Simulation summary

Al5O6(BO3) (Cmc21), (110) surface, ending in B over O
functional: r²SCAN
height of occupied surface states above the valence-band maximum (VBM): 1.59 eV
depth of empty surface states below the conduction band minimum: 0.18 eV
scalar surface stress ½ Tr f (positive if tensile): 0.6 N/m

Na2LiGaAs2 (sodium lithium gallium arsenide) (Cmce), (1 3 0) slab, outermost layer Na, subsurface As, Na, LiGa, As, Na and As
functional: r²SCAN
depth of empty surface states below the conduction band minimum: 0.17 eV
scalar surface stress ½ Tr f (positive if tensile): 0.2 N/m